At the r²SCAN on HSE06 geometries level, Cl_{C}–Sc_{Si} in 4H-SiC (4H polytype, charge +1, spin 1/2, on the quasi-cubic site of C and the quasi-cubic site of Si, about Cs symmetry, nucleus: Cl with 3 Si at 2.24 to 2.53 Å and 1 Sc at 2.49 Å, part of the defect, 2.53 Å from the atom with the most spin) (remark: the sign means little, as η is near 1) shows an eQV_zz/h for ³⁵Cl of 15.6 MHz.
According to PBEsol on HSE06 geometries, Cl_{O}–Oᵢ in monoclinic ZrO₂ (charge -2, spin 1/2, on the O site with 3 Zr at a mean 2.09 Å, about C1 symmetry, nucleus: Cl with 4 Zr at 2.46 to 2.79 Å and 6 O at 2.52 to 2.81 Å, part of the defect, 2.48 Å from the atom with the most spin) has an eQV_zz/h for ³⁵Cl of 11.7 MHz and a ∫(ρ↑ − ρ↓) dV over the atom's Voronoi cell of 0.014 electrons.